am-SiO2 with 4.1 F per nm² of surface, etch step (*O)SiF3 + CF3(g) → *OCF3 + SiF3(g) (CF3• breaking the last Si-O back bond, from the O side; once the site has reacted with 1 HF), at a site where one Si atom starts bonded to F at 1.56, F at 1.56, F at 1.57, O at 1.60 Å, 1.45 nm² cell by transition-state theory on r2SCAN+rVV10 (remark: this method missed its lab check on barriers; one patch of a glass that a learned potential made; one site of one small amorphous model; semilocal DFT tends to lower or remove radicals' barriers; the surface is metastable, as it has a lower form) => log10 r (r in s⁻¹ per free site) from the gas phase at 1 Torr, 25 °C -34.8, log10 r (r in s⁻¹ per free site) from the gas phase at 1 Torr, 250 °C -19.2, log10 r (r in s⁻¹ per free site) from the gas phase at 1 Torr, 600 °C -10.7, log10 of the unimolecular rate constant in s⁻¹ at 25 °C, adsorbed state to transition state -27.5, log10 of the unimolecular rate constant in s⁻¹ at 250 °C, adsorbed state to transition state -10.6